Formula & Symmetry & Theory & Result \\
\hline
rhombohedral Mg$_2$Co$_3$CrS$_8$ & R$\bar{3}$m, rhombohedral & r2SCAN & Néel point 35 K; mean-field critical temperature 52 K; Weiss temperature -67 K; magnon bandwidth 10 meV; maximum magnon velocity 8.8 km/s; smallest spin wave velocity 3.5 km/s \\
triclinic C$_{18}$H$_{18}$ClFeN & P$\bar{1}$, triclinic & r²SCAN+rVV10 shifted to the HSE06 gap & threshold energy for direct absorption of 1 per micrometer 4.12 eV; calculated onset energy in excess of the band gap E$_g$ 0.09 eV; threshold energy for direct absorption of 10 per micrometer 4.55 eV; α$_{direct}$ at λ = 589 nm 0.00 per μm; ideal PCE at 0.5 μm absorber thickness (direct transitions only) 0.0 % \\
tetragonal Ag$_4$HfTe$_4$ & I$\bar{4}$2m, tetragonal & r²SCAN+rVV10 & stiffness coefficient c$_{11}$ 58.6 GPa; stiffness coefficient c$_{12}$ 32.4 GPa; stiffness coefficient c$_{13}$ 36.7 GPa; stiffness coefficient c$_{33}$ 61.4 GPa; stiffness coefficient c$_{44}$ 12.6 GPa; stiffness coefficient c$_{66}$ 20.1 GPa \\
LaY3Te4 & Cmmm & r²SCAN+rVV10 & unscreened free-electron (Drude) plasma energy 5.31 eV; lowest principal unscreened plasma frequency 5.25 eV; lowest bulk plasmon energy 15.73 eV; quasi-static Q$_{LSPR}$ (−ε$_1$/ε$_2$) at 633 nm 0.57; solar absorptance at zero transmittance 44 %; light transmittance τ$_v$ of a 10 nm layer 76 % \\